Computed values

formula	case	theory	remark	passivation reaction energy (negative if exothermic) exchanging atoms with orthorhombic S8 (Fermi level at mid-gap of Si) [eV]	passivation energy E_pass (H2S in, H2 out, negative = exothermic) at midgap Fermi level of Si [eV]
Si dangling bond backed by N_2O, with added S, in the interface region of Si4O5N2 on a Si(001) substrate	4.1 Å deep in a-Si4O5N2, measured from interface 1	HISS	one site in one model; the site was built around H, so may be tight; a lower structure may be missing; the passivant also bonds to other atoms; not checked against measurements	0.39	0.88